Cr3S4-type Ti2FeS4 in C2/m | DFT (r2SCAN) | elastic constant C46: -9.5 GPa